{"formula": "Se8O15", "sg": "C2, no. 5", "xc": "DFT (r2SCAN)", "formation energy from the elements [eV atom⁻¹]": -0.65}
{"formula": "Cs2RbLuH6", "sg": "Fm-3m, no. 225", "xc": "DFT (r2SCAN)", "formation energy from the elements [eV atom⁻¹]": -0.40}
{"formula": "PtInSn", "sg": "P4/nmm, no. 129", "xc": "DFT (r2SCAN)", "formation energy from the elements [eV atom⁻¹]": -0.54}
{"formula": "Ba4Hf3O9F2", "sg": "P4/nmm, no. 129", "xc": "r²SCAN+rVV10", "formation energy from the elements [eV atom⁻¹]": -3.78}